Calculated properties

When SnCu$_4$Te$_4$ (#121) is calculated with DFT (PBEsol) (remark: without LO-TO splitting), the highest phonon wavenumber at q = 0 (without LO–TO splitting) is 187 cm⁻¹.

When CuCd$_5$ (#164) is calculated with PET-MAD-S 1.6 (machine-learned potential), the atomic volume is 19.6 Å^3/atom.

We ran DD-RSH-CAM on V$_2$CdZnCu$_2$O$_8$ (#12) and found that its calculated smallest direct gap is 3.655 eV.

We ran r2SCAN meta-GGA on SrCaSb4 (P-1) (+0.5% biaxial strain in the (001) plane) (remark: without LO-TO splitting) and found that its highest phonon wavenumber at q = 0 (without LO–TO splitting) is 171 cm⁻¹.

When TiNa$_2$Se$_3$ (#44) is calculated with mTASK (remark: doubtful), the directionally averaged hole effective mass (harmonic mean) is 1.366 mₑ.

We ran MS1 on A15 Mo$_3$Ge (#223) and found that its mean density of states in a window of roughly ±0.4 eV centred on E$_F$ is 0.475 states/eV per atom.

We ran optB88-vdW on AgRbC$_2$ (#123) and found that its enthalpy of formation is 0.25 eV atom⁻¹.

We ran DFT (PBEsol) on AlAgZr (#187) (uniaxial strain ε = +1.5% along [0001]) and found that its frequency of the lowest Γ-point optical mode (negative values denote imaginary frequencies) is 106.5 cm⁻¹.

We ran DFT-LDA on Cu$_3$Ta (#187) (remark: doubtful: it includes the strain energy of another functional's geometry) and found that its enthalpy of formation is 0.21 eV atom⁻¹.

We ran PET-MAD-S 1.6+D3(BJ) (machine-learned potential) on TiNa$_3$F$_7$ (#160) and found that its G$_H$ is 14.76 GPa, its modulus of elasticity (Hill average) is 40.19 GPa, its C$_{11}$ is 58.85 GPa, its C$_{12}$ is 39.98 GPa, its C$_{13}$ is 35.21 GPa and its C$_{33}$ is 108.6 GPa.

We ran r2SCAN meta-GGA on HfGeO4 (Pmn21) and found that its electron effective mass is 0.42 mₑ.

When Ge$_2$C (#119) is calculated with DFT (PBEsol), the atomic volume is 15.0 Å^3/atom.

We ran DFT (PBEsol) on CdNaCsS$_2$ (#119) and found that its frequency of the lowest Γ-point optical mode (negative values denote imaginary frequencies) is 41.21 cm⁻¹, its mean clamped-ion dielectric constant is 4.773, its direction-averaged n(0) is 2.185 and its Δn (n$_e$ − n$_o$) is -0.151.

When Tl3Ga3S3Te2Se (P31m) is calculated with rVV10, the enthalpy of formation is -0.26 eV atom⁻¹.

When WPtSrO$_6$ (#149) is calculated with r2SCAN meta-GGA (remark: doubtful), the electron effective mass is 2.53 mₑ.

We ran MACE-MPA-0 (machine-learned potential) on Rb2K2AuICl2 (P2/m) and found that its atomic volume is 39.7 Å^3/atom.

When Cs2ThPbSeS3 (Pm) is calculated with HSE06 hybrid DFT, the enthalpy of formation is -1.51 eV atom⁻¹.

When Ta$_2$ZrSiC$_2$ (#186) is calculated with r2SCAN-L, the mean density of states in a window of roughly ±0.4 eV centred on E$_F$ is 0.365 states/eV per atom.

We ran DFT (PBEsol) on NbNiSn (F-43m) and found that its atomic volume is 17.4 Å^3/atom.

We ran GW (G0W0@r2SCAN) on CdPb$_6$Se$_7$ (#139) (+1% (110) biaxial strain, out-of-plane dimension fixed) and found that its calculated smallest direct gap is 1.005 eV.

When ordered InAs$_{0.25}$Sb$_{0.75}$ (#160) is calculated with DFT-LDA, the enthalpy of formation is -0.12 eV atom⁻¹.

We ran HISS on KBrCl$_2$ (#166) (keeping the RbBrCl$_2$ lattice) and found that its frequency of the lowest Γ-point optical mode (negative values denote imaginary frequencies) is 14.63 cm⁻¹.

We ran r2SCAN meta-GGA on GaAlSb$_2$O$_8$ (#3) and found that its d$_{min}$(O–first shell) is 1.895 angstrom and its longest O–neighbour distance in the first coordination sphere is 2.065 angstrom.

We ran r2SCAN meta-GGA on ordered Ge$_{0.25}$Si$_{0.75}$ (#148) (uniaxial strain ε = -0.5% along [0001]) and found that its mean lateral strain ε$_{lat}$ is 0.090 %.

When RuIrSr$_4$ (#123) is calculated with LAK (remark: doubtful: it includes the strain energy of another functional's geometry), the mixing enthalpy with respect to Fm-3m Sr$_2$Ir and Fm-3m Sr$_2$Ru is -7.979 meV per atom.

When Cd$_3$HgSe$_3$Te (#156) is calculated with r2SCAN meta-GGA, the atomic volume is 30.5 Å^3/atom.

When LN-type SnZnO$_3$ (ε = +4.5% along [1-100], all other strain components zero) is calculated with DFT (PBEsol) (remark: doubtful), the static dielectric constant κ is 20.4.

When tetragonal perovskite HfSrO$_3$ (+1.5% isotropic strain within the (100) plane) is calculated with DFT (PBEsol), the frequency of the lowest Γ-point optical mode (negative values denote imaginary frequencies) is -71.96 cm⁻¹, the mean clamped-ion dielectric constant is 4.488 and the direction-averaged n(0) is 2.119.

When Sc$_3$Se$_2$S (#71) (uniaxial strain ε = +1% along [001]) is calculated with HSE06 hybrid DFT (remark: without LO-TO splitting), the highest phonon wavenumber at q = 0 (without LO–TO splitting) is 384 cm⁻¹.

We ran HISS+SOC on CaSr$_5$As$_4$P$_2$ (#38) and found that its directionally averaged hole effective mass (harmonic mean) is 0.538 mₑ and its mixing enthalpy with respect to P-62m Ca$_3$As$_2$P and P-62m Sr$_3$As$_2$P is 4.712 meV per atom.

We ran optB88-vdW on Ti$_2$PbO$_5$ (#59) (pressure: 6 GPa) and found that its atomic volume is 11.7 Å^3/atom.

We ran OFR2 on BiAg$_3$Se$_4$ (#12) and found that its enthalpy of formation is -0.18 eV atom⁻¹.